crystal, symmetry, case, functional, remark, result, experiment
awaruite (Ni3Fe), -, +2% (001) biaxial strain, PBE, -, "density of states within about 0.2 eV of the Fermi level 0.745 states/eV per atom; spin polarisation near the Fermi level -59.36 %; largest spin moment on one atom 2.961 μB; energy relative to the unstrained cell 6.220 meV/atom; mean in-plane stress, positive in tension 4.474 GPa", "unstrained Ni3Fe (Cu3Au type, Pm-3m): ordered moment = 2.99 μB (for Fe, ordered state)"
2H-Au, -, "+1.6% (11-20) biaxial strain, out-of-plane dimension fixed", EAM (force field), without LO-TO splitting, top optical phonon 115 cm-1, -
LaY4As5, No. 166, -, SevenNet-0 (machine-learned potential), -, bulk modulus 71 GPa, -
W2AuAl5, P4/mmm, -, optB88-vdW, doubtful, density of states within about 0.2 eV of the Fermi level 0.194 states/eV per atom, -
ordered Sn0.5Ge0.5C3, No. 111, -, PET-OMat-S (machine-learned potential), -, lowest optical phonon at the zone centre (negative if imaginary) 186.8 cm⁻¹, -
Ag2PtF6, P-3m1, -, PET-MAD-S 1.6+D3(BJ) (machine-learned potential), doubtful: the cell is unstable against strain in DFT, bulk modulus 65 GPa, -
ilmenite CdSnO3, No. 148, -, PBE, -, energy relative to the C2/m structure -85.20 meV/atom, -
Ge3Sn2C3, P3m1, +3.6% uniaxial strain along [0001], rev-vdW-DF2, -, lattice constant a 3.001 Å; lattice constant c 17.39 Å; density 6.015 g/cm³; mean distance to the nearest neighbour 2.071 Å; shortest distance from Sn to its first shell of neighbours 2.224 Å; longest distance from Sn to its first shell of neighbours 3.001 Å, -
InGaO3, R-3, -, PBEsol, -, hole mass (harmonic mean over directions) 1.691 m_e, -
CsInHf2O6, No. 123, -, SevenNet-l3i5 (machine-learned potential), -, volume 14.3 Å³/atom, -
PbZrSe3, No. 194, -, r2SCAN, -, volume 27.5 Å³/atom, -
ordered InTe0.5S0.5, No. 166, -, PBEsol, -, volume 25.1 Å³/atom, -